{"compound": "Ag2As2S3TeSe2", "space_group": "Cm", "method": "DFT (r2SCAN)", "remark": "doubtful: it includes the strain energy of another functional's geometry", "heat of formation [eV per atom]": 0.0}
{"compound": "Ga2C3N6", "space_group": "R-3c", "method": "DFT (r2SCAN)", "remark": "doubtful: it includes the strain energy of another functional's geometry", "heat of formation [eV per atom]": -0.1}
{"compound": "ZnSiO3", "space_group": "R32", "method": "PW91", "remark": "doubtful: it includes the strain energy of another functional's geometry", "heat of formation [eV per atom]": -2.1, "experiment": "ZnSiO3 (phase not stated): formation enthalpy -1260 kJ/mol, or -2.612 eV/atom (298 K)"}
{"compound": "B1 ZrN", "method": "DFT (LDA)", "heat of formation [eV per atom]": -2.3, "experiment": "formation enthalpy -87 kcal/mol (298 K)"}
{"compound": "SrCa5Nb2O8", "space_group": "I4/mmm", "method": "SevenNet-l3i5 (machine-learned potential)", "heat of formation [eV per atom]": -2.3}
{"compound": "trigonal GaAlIn2Te4", "space_group": "P3m1, #156", "method": "PET-OMat-S+D3(BJ) (machine-learned potential)", "heat of formation [eV per atom]": -0.3}
{"compound": "rhombohedral Ga3InMg2O8", "space_group": "R-3m, #166", "method": "PBE+D3", "heat of formation [eV per atom]": -2.1}
{"compound": "Sn2SSe3", "space_group": "Pc", "method": "PET-OMat-S+D3(BJ) (machine-learned potential)", "heat of formation [eV per atom]": -0.4}
{"compound": "cubic InAlFe6C2", "space_group": "Fm-3m, #225", "method": "SevenNet-l3i5 (machine-learned potential)", "heat of formation [eV per atom]": -0.1}
{"compound": "Hf3Sb", "space_group": "P63/mmc", "method": "PET-MAD-S 1.6 (machine-learned potential)", "heat of formation [eV per atom]": -0.3}
{"compound": "trigonal SnSi5Ge6", "space_group": "P3m1, #156", "method": "revTPSS", "heat of formation [eV per atom]": 0.1}
{"compound": "Y3Ag2", "space_group": "P4/mbm", "method": "DFT (PBE)", "heat of formation [eV per atom]": -0.2}
{"compound": "monoclinic SnPb2SiCl12", "space_group": "C2, #5", "method": "r2SCAN+D3(BJ)", "remark": "doubtful: it includes the strain energy of another functional's geometry", "heat of formation [eV per atom]": -1.3}
{"compound": "orthorhombic MoCrW2O12", "space_group": "Imm2, #44", "method": "vdW-DF-cx", "heat of formation [eV per atom]": -2.0}
{"compound": "hexagonal Pd6SiGe2", "space_group": "P-6, #174", "method": "DFT (PBE)", "remark": "doubtful: it includes the strain energy of another functional's geometry", "heat of formation [eV per atom]": -0.5}
{"compound": "monoclinic InAl2Sc3N6", "space_group": "Cm, #8", "method": "DFT (PBEsol)", "heat of formation [eV per atom]": -1.3}
{"compound": "PdNiGeSi", "space_group": "Pmm2", "method": "MACE-MPA-0 (machine-learned potential)", "heat of formation [eV per atom]": -0.3}
{"compound": "rhombohedral Al2Ru4NbTi", "space_group": "R-3m, #166", "method": "WC", "remark": "doubtful: it includes the strain energy of another functional's geometry", "heat of formation [eV per atom]": -0.7}
{"compound": "InP3O9", "space_group": "Cc", "method": "MACE-MPA-0 (machine-learned potential)", "heat of formation [eV per atom]": -2.3}
{"compound": "Hf2TiN3", "space_group": "I4/mmm", "method": "DFT (PBE)", "heat of formation [eV per atom]": -1.7}
{"compound": "Th2S3-type Ti2O3", "method": "DFT (PBE)", "heat of formation [eV per atom]": -2.8, "experiment": "Ti2O3 (β, R-3c): formation enthalpy -1520.9 kJ/mol, or -3.1526 eV/atom (298 K)"}
{"compound": "Cd3Hg2SeTe4", "space_group": "I-4m2", "method": "DFT (r2SCAN)", "remark": "doubtful: it includes the strain energy of another functional's geometry", "heat of formation [eV per atom]": -0.4}
{"compound": "AlB2P2As", "space_group": "Imm2", "method": "PET-OMat-S+D3(BJ) (machine-learned potential)", "heat of formation [eV per atom]": -0.2}
{"compound": "orthorhombic SnSc2GeSb2Te8", "space_group": "C222, #21", "method": "DFT (PBE)", "remark": "doubtful: it includes the strain energy of another functional's geometry", "heat of formation [eV per atom]": -0.4}